- AlZn3Ni4 (space group Im-3m): r2SCAN density 8.18 g/cc, energy above the convex hull of competing phases 17 meV/atom, energy of cohesion 3.67 eV per atom, density of states at the Fermi level 0.57 per eV per atom
- tolovkite (IrSbS) (space group P213), wavelength: 405, thickness: 500, diameter: 20, bias: 1.2, gap: HSE06, bands: semilocal: HSE06, with r2SCAN's spin-orbit correction computed photodiode Eg 2.08 eV
- Bi2PbAl9Sb7Te (space group R3m): r2SCAN modulus of rigidity (G) 29 GPa, tensile modulus 73 GPa
- bismuth pyrotitanate (Bi2Ti2O7) (space group Cc), (10-1) face: r2SCAN (remark: may be polar) surface energy per unit area 0.87 J m-2